zinc blende Al0.67Sc0.33N with Zn on 8.33% of the cation sites and Si on 8.33% of the cation sites (stress-free, one quasi-random Al24Sc16Si4Zn4N48 cell) was studied in PBEsol (remark: not checked against measurements), where its lattice constant a equals 4.529 Å.
Within HSE06, P on C's site next to interstitial O in 4H-SiC (space group P63mc) (4H polytype, charge 0, spin 1/2, on the quasi-cubic site of C, about C1 symmetry, nucleus: Si with 1 O at 1.62 Å and 3 C at 1.85 to 1.89 Å, with the most spin) (remark: this charge is never the stable one; probably depends on the cell's size; sensitive to the k-mesh) is found to have a net spin on the atom (in its Voronoi cell) of 0.153 electrons, a net s spin on the atom (in its PAW sphere) of 0.013 electrons, a net p spin on the atom (in its PAW sphere) of 0.043 electrons and a net d spin on the atom (in its PAW sphere) of 0.015 electrons.